At the LDA level, Ba2Ag in I4/mmm, No. 139 (remark: doubtful: it includes the strain energy of another functional's geometry) shows an E_f of -0.12 eV atom⁻¹.

At the HSE06 level, Rb3LuCl6 in R-3, No. 148 shows an E_f of -2.28 eV atom⁻¹.

According to r2SCAN, TaWSe3S in Pm, No. 6 (remark: doubtful: it includes the strain energy of another functional's geometry) has an E_f of -0.81 eV atom⁻¹.

According to optB86b-vdW, AuCN in P6mm, No. 183 has an E_f of 0.36 eV atom⁻¹.

At the BEEF-vdW level, H2Cd2O3 in P-3m1, No. 164 shows an E_f of -1.03 eV atom⁻¹.

At the PBEsol level, Mn2CuGe in P4/mmm, No. 123 shows an E_f of -0.02 eV atom⁻¹.

According to PBEsol, YLuAgO2 in I4mm has an E_f of -2.47 eV atom⁻¹.

According to PET-OMAD-S+D3(BJ) (machine-learned potential), NaAgSe in F-43m, No. 216 has an E_f of -0.51 eV atom⁻¹.